{"compound": "fragmentation of a free Sn(OAc) molecule into Sn⁺ + OAc⁻ by inelastic electron scattering", "method": "r2SCAN-D4//ωB97X-D3(BJ)", "remark": "not checked against measurements", "thermodynamic threshold energy at 0 K [eV]": 8.23}
{"compound": "RuCl(CO)2 on CsCl-type RuSi(110) terminated by both Ru and Si", "method": "rev-vdW-DF2", "Bader charge on the adsorbate (net) [e]": -0.75, "ΔWF on adsorption, 0.97 nm² per adsorbate [eV]": 0.49, "largest harmonic frequency of the adsorbed species [cm-1]": 1983}
{"compound": "amorphous multicomponent oxide with In, Ga and Zn cations in a mole ratio of 2:2:1", "system": "O atom (bonded to 1 In, 1 Ga and 2 Zn at 1.96 to 2.14 Å), defect-free, quenched sample 5", "method": "r2SCAN", "remark": "such values missed their lab check; a learned potential made the glass", "¹⁷O quadrupole coupling constant (C_Q) [MHz]": 3.17, "asymmetry η_Q of the quadrupole coupling tensor": 0.58}
{"compound": "zinc blende AlN co-doped with 33.3% Zn and 16.7% Ta on the cation sites", "system": "stress-free, one quasi-random Al24Zn16Ta8N48 cell", "method": "r2SCAN", "remark": "not checked against measurements", "lattice parameter a [Å]": 4.523}
{"compound": "an isolated pair of neutral F and Sn atoms", "system": "lowest electronic state found, the interaction energy over the bare nuclei's repulsion", "method": "scalar-relativistic r2SCAN", "remark": "not checked against measurements", "V(r)/[Z₁Z₂e²/(4πε₀r)] at a separation of 1.1 Å": 0.00734, "V(r)/[Z₁Z₂e²/(4πε₀r)] at a separation of 1.2 Å": 0.00440, "V(r)/[Z₁Z₂e²/(4πε₀r)] at a separation of 1.3 Å": 0.00234, "V(r)/[Z₁Z₂e²/(4πε₀r)] at a separation of 1.4 Å": 0.000931, "V(r)/[Z₁Z₂e²/(4πε₀r)] at a separation of 1.5 Å": -2.38e-05, "V(r)/[Z₁Z₂e²/(4πε₀r)] at a separation of 1.6 Å": -0.000657}
{"compound": "Cu2Mg Laves phase", "method": "RPBE", "remark": "not checked against measurements", "squared intraband plasma frequency in energy units, ħ²ω_p² [eV²]": 54.4}
{"compound": "Sc-substituted rutile TiO2 (12-f.u. supercell, 2 Sc_Ti, 1 oxygen vacancy)", "system": "lowest arrangement found, stress-free, space group Pm, the ideal rutile cell's axes a ≤ b", "method": "PBEsol", "remark": "not checked against measurements; the rutile cell can't hold a distortion that may lower it; undoped rutile TiO2 comes out much too soft; includes local shifts around the defects", "average polar displacement of Ti along a [Å]": 0.036, "mean polar off-centring of titanium along the b axis [Å]": 0.036, "polar displacement parallel to c averaged over titanium sites [Å]": 0.017}
{"compound": "aqueous H2O2 oxidation, with HCl participating, of the Si–Ge bond in a cluster mimicking SiGe (SiH2(GeH3)-GeH3)", "system": "3 further explicit waters, etchant at 1 mol/L, its parts already together, one-step oxidation", "method": "ωB97M-V/C-PCM//B3LYP-D4", "remark": "this method missed its lab check", "reactant-complex free energy at 25 °C, referenced to the free reactants [kJ/mol]": 51.9, "Gibbs energy of the transition state relative to the separated reactants (Si-O forms, Ge-O forms, Si-Ge breaks, O-O breaks and H transfer, 25 °C) [kJ/mol]": 140.0, "free energy of the product complex with respect to the isolated reactants at 25 °C [kJ/mol]": -394.0}